Computed values

We ran GGA-PBEsol on an As-on-C substitution (site 5 of 7) in Si8C7Ge [Pm, monoclinic] (doped with 14.3% arsenic) and found that its mean distance from the doped site to its 4 nearest neighbours is 2.742 Å and its change in volume per atom is 12.46 %.

We ran GGA-PBEsol on an Ag-on-Si substitution in SiO2 [P6322, hexagonal] (site fraction 1/12) (remark: doubtful: the cell's symmetry or starting geometry may have kept it from a lower structure) and found that its mean distance from the doped site to its 4 nearest neighbours is 2.007 Å.

When Sn substituting for Ga (site 2 of 4) in InGaSe2 [P3m1] (25% Sn) is calculated with r2SCAN+D3(BJ), the mean distance from the doped site to its 4 nearest neighbours is 2.813 Å and the change in volume per atom is 1.224 %.

We ran GGA-PBE on a Mg-on-Ag substitution in LiAg3Cl4 [P-43m, cubic] (doped with 16.7% magnesium) and found that its mean distance from the doped site to its 4 nearest neighbours is 2.407 Å and its change in volume per atom is 1.180 %.

We ran PBE+D3(BJ) on a B-on-Be substitution in BeBr2 [Ibam, orthorhombic] (doped with 25% boron) (remark: doubtful: the cells may differ in a second way, such as a distortion that only some of them made, so their differences needn't come from the stated change) and found that its mean distance from the doped site to its 4 nearest neighbours is 2.243 Å.

We ran GGA-PBEsol on a Ga-on-Ge substitution in ordered Ge0.25Si0.75 [C2/m, monoclinic] (site fraction 1/8) (remark: doubtful) and found that its mean distance from the doped site to its 4 nearest neighbours is 2.414 Å.

When a Ge-on-C substitution (site 1 of 2) in SiCO4 [P1, triclinic] (site fraction 1/4) is calculated with GGA-PBEsol, the mean distance from the doped site to its 4 nearest neighbours is 1.753 Å and the change in volume per atom is 5.675 %.

When a Ga-on-Si substitution in ordered Sn0.25Si0.75C [P-43m, cubic] (site fraction 1/12) is calculated with GGA-PBEsol (remark: doubtful), the mean distance from the doped site to its 4 nearest neighbours is 2.044 Å.

When a Cl-on-O substitution (site 1 of 2) in ScBi2FeO6 [R3, rhombohedral] (doped with 4.17% chlorine) is calculated with r²SCAN (remark: not the ground state), the mean distance from the doped site to its 4 nearest neighbours is 2.881 Å and the change in volume per atom is 10.96 %.

When a Ga-on-Cd substitution (site 2 of 2) in MgCdZnS3 [P3m1, trigonal] (site fraction 1/6) is calculated with GGA-PBE (remark: doubtful), the mean distance from the doped site to its 4 nearest neighbours is 2.430 Å.

When Zn substituting for Ga in InGaS2 [P-6m2] (1 in 8) is calculated with PBE+D3(BJ) (remark: doubtful), the mean distance from the doped site to its 4 nearest neighbours is 2.378 Å.